amorphous Zr70Si16Ta14
functional: DFT (r2SCAN)
remark: a learned potential made the glass; not converged
thermopower at 300 K: 1.0 μV/K